1. Cu(100) (clean surface), ordered monolayer of the sulfonic acid C12H26O3S (R-SO3H → RSO3* + ½ H2, R = dodecyl), molecular coverage 5.26 nm⁻², 2 per periodic cell: BEEF-vdW on rev-vdW-DF2 geometries (remark: not checked against measurements) ΔE_rxn per molecule (vs uncoated surface + gas, negative if favourable) -1.47 eV
2. Ta(110) (clean surface), ordered monolayer of the thiol C12H23F3S (R-SH → RS* + ½ H2, R = 12,12,12-trifluorododecyl), molecular coverage 4.35 nm⁻², 1 per periodic cell: BEEF-vdW on rev-vdW-DF2 geometries (remark: not checked against measurements) ΔE_rxn per molecule (vs uncoated surface + gas, negative if favourable) -3.36 eV, work function Φ of the uncoated substrate 5.01 eV
3. Au(111) (clean surface), ordered monolayer of the amine C12H27N (R-NH2 → RNH2*, R = dodecyl), molecular coverage 3.92 nm⁻², 2 per periodic cell: optB88-vdW on rev-vdW-DF2 geometries (remark: not checked against measurements; without the herringbone reconstruction) ΔE_rxn per molecule (vs uncoated surface + gas, negative if favourable) -1.89 eV
4. bare rutile GeO2(110), ordered monolayer of the thiol C18H38S (R-SH → RS* + H*, R = octadecyl, H* on a surface anion), 3.74 molecules per nm², 2 per cell: BEEF-vdW on rev-vdW-DF2 geometries (remark: not checked against measurements; sensitive to the slab's thickness) ΔE_rxn per molecule (vs uncoated surface + gas, negative if favourable) -1.87 eV
5. 4H-SiC(0001), with one OH on each top Si atom, ordered monolayer of the aminosilane C15H35NSi (O-H* + R-SiMe2(NMe2) → O-SiMe2R* + HNMe2, R = undecyl), molecular coverage 2.44 nm⁻², 1 per periodic cell: rev-vdW-DF2 (remark: not checked against measurements; on the hexagonally stacked one of this polytype's two terraces) ΔE_rxn per molecule (vs uncoated surface + gas, negative if favourable) -0.82 eV, areal reaction energy ΔE/A (uncoated surface and gas as reference, ΔE < 0 favorable) -2.0 eV/nm²
6. bare (11̄02) surface of α-Al₂O₃, ordered monolayer of the alcohol C12H26O (R-OH → RO* + H*, R = dodecyl, H* on a surface anion), molecular coverage 4.11 nm⁻², 1 per periodic cell: BEEF-vdW on rev-vdW-DF2 geometries (remark: not checked against measurements) ΔE_rxn per molecule (vs uncoated surface + gas, negative if favourable) -2.20 eV
7. Pd(111) (clean surface), ordered monolayer of the carboxylic acid C19H38O2 (R-COOH → RCOO* + ½ H2, R = octadecyl), molecular coverage 3.81 nm⁻², 1 per periodic cell: rev-vdW-DF2 (remark: not checked against measurements; r2SCAN+rVV10's magnetism here may be an artefact) ΔE_rxn per molecule (vs uncoated surface + gas, negative if favourable) -1.78 eV, areal reaction energy ΔE/A (uncoated surface and gas as reference, ΔE < 0 favorable) -6.8 eV/nm², work function Φ of the uncoated substrate 5.59 eV
8. Ir(111) (clean surface), ordered monolayer of the phosphonic acid C11H23O3P (R-PO(OH)2 → RPO3H* + ½ H2, R = undec-10-enyl), molecular coverage 3.93 nm⁻², 1 per periodic cell: BEEF-vdW on rev-vdW-DF2 geometries (remark: not checked against measurements; a thicker slab probably binds a little more strongly) ΔE_rxn per molecule (vs uncoated surface + gas, negative if favourable) -1.43 eV
9. tetragonal W₂N of β-Mo₂N type, bare (001) surface, ordered monolayer of the amine C12H27N (R-NH2 → RNH2*, R = dodecyl), molecular coverage 3.64 nm⁻², 2 per periodic cell: optB88-vdW on rev-vdW-DF2 geometries (remark: not checked against measurements; the uncoated surface has a lower, rebuilt form) ΔE_rxn per molecule (vs uncoated surface + gas, negative if favourable) -2.72 eV
10. Ni(111) (clean surface), ordered monolayer of the amine C18H39N (R-NH2 → RNH2*, R = octadecyl), molecular coverage 5.5 nm⁻², 2 per periodic cell: optB88-vdW on rev-vdW-DF2 geometries (remark: not checked against measurements) ΔE_rxn per molecule (vs uncoated surface + gas, negative if favourable) -2.84 eV
11. Al(111) (clean surface), ordered monolayer of the phosphonic acid C2H7O3P (R-PO(OH)2 → RPO3H* + ½ H2, R = ethyl), molecular coverage 3.63 nm⁻², 1 per periodic cell: rev-vdW-DF2 (remark: not checked against measurements; a thicker slab binds a little more weakly) ΔE_rxn per molecule (vs uncoated surface + gas, negative if favourable) -2.65 eV, areal reaction energy ΔE/A (uncoated surface and gas as reference, ΔE < 0 favorable) -9.6 eV/nm²
12. clean MgO(100), ordered monolayer of the sulfonic acid C4H10O3S (R-SO3H → RSO3* + H*, R = butyl, H* on a surface anion), molecular coverage 3.25 nm⁻², 2 per periodic cell: rev-vdW-DF2 (remark: not checked against measurements) ΔE_rxn per molecule (vs uncoated surface + gas, negative if favourable) -2.26 eV, areal reaction energy ΔE/A (uncoated surface and gas as reference, ΔE < 0 favorable) -7.3 eV/nm²